Computed values

[DFT-PBEsol] Li2O6SbTa in R3: lattice constant a = 5.141 Å, lattice constant c = 13.69 Å, density = 6.560 g/cm³, mean distance to the nearest neighbour = 1.968 Å, shortest distance from O to its first shell of neighbours = 1.954 Å, longest distance from O to its first shell of neighbours = 2.014 Å
[DFT-PBEsol] Pb2SSe in P3m1: volume = 33.2 Å³/atom
[DFT-PBE] Ge3Ni3PtSi in Pm, -1.6% equibiaxial strain in (001): volume = 14.1 Å³/atom
[DFT-PBE] Ba2GaPO6 in Pmm2 (remark: doubtful): hole mass (harmonic mean over directions) = 2.752 m_e